Computed values

Rb2MgGeS4 (C2, No. 5) by r²SCAN+rVV10 → volumetric mass density 2.88 g cm⁻³, energy relative to competing phases 37 meV per atom, cohesive energy E_c 3.71 eV atom⁻¹
LiRh6P4 (P-6m2, No. 187) by a learned potential, harmonic, on a structure that the potential relaxed and DFT didn't → minimum optical mode frequency at Γ from a machine-learning force field (MLFF, imaginary modes negative) 61 1/cm, MLIP highest zone-center phonon frequency without the non-analytical correction 444 1/cm, lowest vibrational wavenumber among modes that double the unit cell (machine-learned force field, negative when imaginary) 45 1/cm, frequency of the most unstable phonon mode with a machine-learned interatomic potential (negative, or 0 if all modes are stable) 0 1/cm, highest phonon frequency from a machine-learned interatomic potential 444 1/cm, first moment of the normalised phonon DOS from a machine-learned potential 228 1/cm